wolframite-type InNbO4 / G0W0 with the Bethe-Salpeter equation (from r2SCAN) / lowest zero-momentum exciton energy E_X (G0W0/BSE) 4.64 eV / calculated binding energy of the exciton associated with the optical gap 0.64 eV
Ag3PSe4 in Pmn21 / G0W0 with the Wannier-Mott model (from r2SCAN) (remark: with the binding by the Wannier-Mott model) / lowest zero-momentum exciton energy E_X (G0W0/BSE) 1.61 eV
scheelite-type GeO4Zr / G0W0 with the Bethe-Salpeter equation (from r2SCAN) / lowest zero-momentum exciton energy E_X (G0W0/BSE) 5.78 eV / calculated binding energy of the exciton associated with the optical gap 0.70 eV
Ca2ZnO3 in Cmc21 / G0W0 with the Bethe-Salpeter equation (from r2SCAN) / lowest zero-momentum exciton energy E_X (G0W0/BSE) 4.37 eV / binding energy of the lowest-lying singlet exciton with one-shot GW energies 0.418 eV